compound & symmetry & theory & remark & result \\
\hline
CsKAg2O4 & C2 & r2SCAN meta-GGA & doubtful & harmonic mean of the directional hole effective masses 3.486 mₑ \\
Ca5Sb2OTe & P4/mmm, no. 123 & DFT (PBEsol) & - & harmonic mean of the directional hole effective masses 0.204 mₑ; Hill shear modulus 30.42 GPa; VRH Young's modulus 75.50 GPa; second-order elastic constant C11 99.30 GPa; second-order elastic constant C12 26.08 GPa \\